Simulation summary

a single Fe adatom at a close-packed step of fcc Co(100) was studied in transition-state theory on RPBE (remark: the same calculation in r2SCAN+rVV10 missed its lab check on barriers), where its single-path hop rate of a step-attached adatom along the step foot at 25 °C equals 3.6e+07 s⁻¹, its single-path hop rate of a step-attached adatom along the step foot at 100 °C equals 3.5e+08 s⁻¹, its single-path hop rate of a step-attached adatom along the step foot at 250 °C equals 4.8e+09 s⁻¹ and its single-path hop rate of a step-attached adatom along the step foot at 400 °C equals 2e+10 s⁻¹.

Within transition-state theory on r2SCAN+rVV10 with PBEsol's prefactor, a single ruthenium adatom at a B step with a triangular microfacet on Ru(0001), with Sn in every third edge site (remark: this method missed its lab check on barriers; the program warned about an electronic state; functionals disagree on its spin; the slab's magnetism may be an artefact; the added element's arrangement is assumed) is found to have a single-path hop rate of a step-attached adatom along the step foot at 25 °C of 6.5e-08 s⁻¹, a single-path hop rate of a step-attached adatom along the step foot at 100 °C of 0.00053 s⁻¹, a single-path hop rate of a step-attached adatom along the step foot at 250 °C of 15 s⁻¹ and a single-path hop rate of a step-attached adatom along the step foot at 400 °C of 4600 s⁻¹.

Within transition-state theory on PBEsol with r2SCAN+rVV10's prefactor, one Ti adatom at the triangular-microfaceted B step of the Mg(0001) surface (remark: the same calculation in r2SCAN+rVV10 missed its lab check on barriers; the adatom is metastable, as it's lower once it enters or rearranges the surface) is found to have a single-path hop rate of a step-attached adatom along the step foot at 25 °C of 4.5e+10 s⁻¹ and a single-path hop rate of a step-attached adatom along the step foot at 100 °C of 1e+11 s⁻¹.

Within transition-state theory on PBEsol with r2SCAN+rVV10's prefactor, a single Ir adatom at a type-A step edge (square microfacet) of Ag(111) (remark: the same calculation in r2SCAN+rVV10 missed its lab check on barriers; the adatom is metastable, as it's lower once it enters or rearranges the surface) is found to have a single-path hop rate of a step-attached adatom along the step foot at 25 °C of 1.9 s⁻¹, a single-path hop rate of a step-attached adatom along the step foot at 100 °C of 520 s⁻¹, a single-path hop rate of a step-attached adatom along the step foot at 250 °C of 330000 s⁻¹ and a single-path hop rate of a step-attached adatom along the step foot at 400 °C of 1.2e+07 s⁻¹.

a single Al adatom at an A-type step on Al(111) with W in every other edge site was studied in transition-state theory on RPBE with PBEsol's prefactor (remark: the same calculation in r2SCAN+rVV10 missed its lab check on barriers; the adatom is metastable, as it's lower once it enters or rearranges the surface; probably depends on the cell's size; the added element's arrangement is assumed), where its single-path hop rate of a step-attached adatom along the step foot at 25 °C equals 13 s⁻¹, its single-path hop rate of a step-attached adatom along the step foot at 100 °C equals 2900 s⁻¹, its single-path hop rate of a step-attached adatom along the step foot at 250 °C equals 1.4e+06 s⁻¹ and its single-path hop rate of a step-attached adatom along the step foot at 400 °C equals 4.3e+07 s⁻¹.

a single Sb adatom at a B step (with a triangular microfacet) of Ti(0001) was studied in transition-state theory on RPBE with PBEsol's prefactor (remark: the same calculation in r2SCAN+rVV10 missed its lab check on barriers), where its single-path hop rate of a step-attached adatom along the step foot at 25 °C equals 8.1e+07 s⁻¹, its single-path hop rate of a step-attached adatom along the step foot at 100 °C equals 6.4e+08 s⁻¹, its single-path hop rate of a step-attached adatom along the step foot at 250 °C equals 6.7e+09 s⁻¹ and its single-path hop rate of a step-attached adatom along the step foot at 400 °C equals 2.5e+10 s⁻¹.

Within transition-state theory on RPBE with r2SCAN+rVV10's prefactor, a single Al adatom at a close-packed step on the Pt(100) surface (remark: the same calculation in r2SCAN+rVV10 missed its lab check on barriers) is found to have a single-path hop rate of a step-attached adatom along the step foot at 25 °C of 2.5 s⁻¹, a single-path hop rate of a step-attached adatom along the step foot at 100 °C of 800 s⁻¹, a single-path hop rate of a step-attached adatom along the step foot at 250 °C of 570000 s⁻¹ and a single-path hop rate of a step-attached adatom along the step foot at 400 °C of 2.2e+07 s⁻¹.

Within transition-state theory on r2SCAN+rVV10, a single Mg adatom at a type-A step edge (square microfacet) of Zn(0001) (remark: this method missed its lab check on barriers; only a scale, as the barrier is under 3 kT) is found to have a single-path hop rate of a step-attached adatom along the step foot at 250 °C of 3.3e+11 s⁻¹ and a single-path hop rate of a step-attached adatom along the step foot at 400 °C of 5.5e+11 s⁻¹.

a single In adatom at an A step (with a square microfacet) of Hf(0001) was studied in transition-state theory on r2SCAN+rVV10 with PBEsol's prefactor (remark: this method missed its lab check on barriers; the slab's magnetism may be an artefact), where its single-path hop rate of a step-attached adatom along the step foot at 25 °C equals 320000 s⁻¹, its single-path hop rate of a step-attached adatom along the step foot at 100 °C equals 7.9e+06 s⁻¹, its single-path hop rate of a step-attached adatom along the step foot at 250 °C equals 3.1e+08 s⁻¹ and its single-path hop rate of a step-attached adatom along the step foot at 400 °C equals 2.3e+09 s⁻¹.